r²SCAN+rVV10 predicts that SrCu2Ga [R-3m] has a theoretical density of 5.78 g cm⁻³, an energy relative to competing phases of -9 meV/atom, a cohesive energy of 3.57 eV per atom and a DOS at the Fermi level of 0.45 per eV per atom.

r²SCAN+rVV10 predicts that Cd2InBi5 [Cm] has a theoretical density of 9.46 g cm⁻³, an energy relative to competing phases of 89 meV/atom, a cohesive energy of 2.18 eV per atom and a DOS at the Fermi level of 0.38 per eV per atom.

r²SCAN predicts that Ti2GaGe2Si [Pmma] (no spin) has a theoretical density of 6.07 g cm⁻³, a cohesive energy of 4.57 eV per atom and a DOS at the Fermi level of 0.299 per eV per atom.

r²SCAN gives La3Ni2Cu3C [Cmcm] (nonmagnetic calculation) a theoretical density of 7.22 g cm⁻³, a cohesive energy of 4.59 eV per atom and a DOS at the Fermi level of 0.482 per eV per atom.

r²SCAN gives TaVC [P2/m] a theoretical density of 10.96 g cm⁻³, an energy relative to competing phases of 34 meV/atom, a cohesive energy of 7.35 eV per atom and a DOS at the Fermi level of 0.33 per eV per atom.

r²SCAN gives Ni4Nb2O9 [Pbcn] a theoretical density of 5.96 g cm⁻³, an energy relative to competing phases of 10 meV/atom and a cohesive energy of 5.79 eV per atom.

r²SCAN+rVV10 gives monoclinic LaNbO4 a theoretical density of 5.94 g cm⁻³ and a cohesive energy of 7.20 eV per atom. When it is measured, the density is 5.906 g/cm³ (monoclinic, powder, X-ray density, XRD unit cell).

HSE gives La8Ga7RhO24 [P-1] a theoretical density of 7.30 g cm⁻³ and an energy relative to competing phases of 12 meV/atom.

r²SCAN gives Pd5SnSi [P4/mmm] a theoretical density of 10.27 g cm⁻³, an energy relative to competing phases of -21 meV/atom, a cohesive energy of 4.66 eV per atom and a DOS at the Fermi level of 0.15 per eV per atom.

r²SCAN gives K2ZrTe3 [P21/c] a theoretical density of 4.12 g cm⁻³, an energy relative to competing phases of -19 meV/atom and a cohesive energy of 3.59 eV per atom.

r²SCAN gives Ca2Zn2As3 [C2/m] a theoretical density of 4.76 g cm⁻³, an energy relative to competing phases of 8 meV/atom and a cohesive energy of 3.18 eV per atom.

GGA-PBEsol predicts that Ce3NpO8 [R-3m] has a theoretical density of 8.36 g cm⁻³, an energy relative to competing phases of 0 meV/atom and a DOS at the Fermi level of 1.02 per eV per atom.

GGA-PBEsol gives Co3In2O8 [C2/m] a theoretical density of 6.59 g cm⁻³, an energy relative to competing phases of 18 meV/atom and a DOS at the Fermi level of 0.34 per eV per atom.

r²SCAN+rVV10 gives Li5Ca2Zn12 [R-3m] a theoretical density of 4.96 g cm⁻³, an energy relative to competing phases of 30 meV/atom, a cohesive energy of 1.93 eV per atom and a DOS at the Fermi level of 0.33 per eV per atom.

r²SCAN+rVV10 predicts that YRhO3 [Pnma] has a theoretical density of 7.04 g cm⁻³, an energy relative to competing phases of -52 meV/atom and a cohesive energy of 6.22 eV per atom.

r²SCAN+rVV10 gives Mg2FeIr5B2 [P4/mbm] a theoretical density of 14.19 g cm⁻³, an energy relative to competing phases of -51 meV/atom, a cohesive energy of 6.38 eV per atom and a DOS at the Fermi level of 0.27 per eV per atom.

r²SCAN gives Hf2Cr2C3 [C2/m] a theoretical density of 10.00 g cm⁻³, an energy relative to competing phases of 55 meV/atom, a cohesive energy of 6.67 eV per atom and a DOS at the Fermi level of 0.35 per eV per atom.

r²SCAN predicts that ScHf2N3 [P-3m1] has a theoretical density of 10.68 g cm⁻³, a cohesive energy of 7.22 eV per atom and a DOS at the Fermi level of 0.242 per eV per atom.

r²SCAN+rVV10 gives ordered In0.5Ga0.5Bi [I-42d] a theoretical density of 7.25 g cm⁻³, an energy relative to competing phases of 6 meV/atom, a cohesive energy of 2.71 eV per atom and a DOS at the Fermi level of 0.03 per eV per atom.

r²SCAN gives Ta4FeGe [P4/mcc] a theoretical density of 14.45 g cm⁻³, an energy relative to competing phases of 44 meV/atom, a cohesive energy of 6.93 eV per atom and a DOS at the Fermi level of 0.57 per eV per atom.

r²SCAN gives Ru2Pt3 [R-3m] a theoretical density of 17.90 g cm⁻³, an energy relative to competing phases of 18 meV/atom, a cohesive energy of 5.94 eV per atom and a DOS at the Fermi level of 1.01 per eV per atom.

r²SCAN predicts that Ca3Ni8Pt [R-3m] has a theoretical density of 7.42 g cm⁻³, an energy relative to competing phases of -6 meV/atom, a cohesive energy of 4.35 eV per atom and a DOS at the Fermi level of 0.64 per eV per atom.

r²SCAN gives DyNi4As3 [P4/mmm] a theoretical density of 8.71 g cm⁻³, an energy relative to competing phases of 81 meV/atom and a DOS at the Fermi level of 0.58 per eV per atom.

r²SCAN gives CrB-type ScSi [Cmcm] (no spin) a theoretical density of 3.35 g cm⁻³, a cohesive energy of 5.22 eV per atom and a DOS at the Fermi level of 0.486 per eV per atom. Measurements on ScSi (Cmcm) find a density of 3.363 g/cm³ (X-ray).